Computed values

When NaUO4 in #166 (under biaxial strain of +2.4% in the (0001) plane) is calculated with r2SCAN meta-GGA (remark: without LO-TO splitting), the top zone-centre optical mode is 774 cm-1.

We ran DFT (PBEsol) on Ba2UAu2S5 in #12 and found that its calculated density is 7.366 g cm⁻³, its ⟨d_NN⟩ is 2.615 Å, its unit-cell parameter a is 13.57 Å, its cell length b is 4.120 Å, its c-axis lattice parameter is 9.639 Å and its conventional unit cell angle β is 116.8 degrees.

When ordered AlP0.75Sb0.25 in #115 is calculated with DFT (PBEsol), the volume is 22.4 Å3/atom.

We ran PET-OMat-S (machine-learned potential) on NbW3Mo in #42 and found that its volume is 16.5 Å3/atom.